Simulation summary

MS-B86bl predicts that B_i (q = 0) in monoclinic HfTiMo2N2 [Pm] (24-site supercell) has an electronic density of states near the Fermi level (within about 0.4 eV) of 0.452 states/eV per atom.
DFT-PBEsol gives cubic Ir7Pt [Fm-3m] an electronic density of states near the Fermi level (within about 0.4 eV) of 1.071 states/eV per atom.
r2SCAN+SOC gives monoclinic SnHf2MoS8 [C2/m] an electronic density of states near the Fermi level (within about 0.4 eV) of 0.376 states/eV per atom.
hybrid DFT (HSE06) predicts that triclinic HfNb4WC4 [P-1] has an electronic density of states near the Fermi level (within about 0.4 eV) of 0.332 states/eV per atom.
optB88-vdW predicts that monoclinic ordered Sn0.5Ge0.25Si0.25 [Cm] has an electronic density of states near the Fermi level (within about 0.4 eV) of 0.059 states/eV per atom.
N12-SX gives Sc_Mg (q = 0) in cubic MgScCu4 [F-43m] (48-site supercell) an electronic density of states near the Fermi level (within about 0.4 eV) of 0.378 states/eV per atom.
BLYP predicts that orthorhombic MoIr2Co [Ama2] has an electronic density of states near the Fermi level (within about 0.4 eV) of 0.838 states/eV per atom.
HISS gives Ru substituting for In in phi-AgIn2 [I4/mcm] (6.25% Ru) an electronic density of states near the Fermi level (within about 0.4 eV) of 0.338 states/eV per atom.